As2OSeS (P1)
functional: RS-DDH
remark: doubtful: the cells may differ in a second way, such as a distortion that only some of them made, so their differences needn't come from the stated change
calculated VBM–CBM gap: 2.7 eV